DFT results

| Compound | Case | Functional | Result |
|---|---|---|---|
| tetragonal (P42/nmc) phase of Hf0.5Zr0.5O2 doped with Mg on 3.12% of cation sites, with 1.56% of the O sites vacant for charge compensation | on a (001) polar-phase template at 0% epitaxial strain, in its own energetically favored orientation, one Zr16Hf15MgO63 quasirandom configuration | r2SCAN+rVV10 | average effective coordination number of Mg 4.5; average bond length of Mg 2.061 angstrom; average effective coordination number of Hf 6.4; average bond length of Hf 2.128 angstrom; average effective coordination number of Zr 6.5; average bond length of Zr 2.148 angstrom |
| charge-compensated Mg-doped HfO2, space group Pbcn (No. 60), 3.12% cation-site doping, 1.56% of O sites vacant | on a (001) polar-phase template at 0% epitaxial strain, in its own energetically favored orientation, one Hf31MgO63 quasirandom configuration | r2SCAN+rVV10 | average effective coordination number of Mg 4.9; average bond length of Mg 2.044 angstrom; average effective coordination number of Hf 5.8; average bond length of Hf 2.086 angstrom; average effective coordination number of O 2.9; average bond length of O 2.087 angstrom |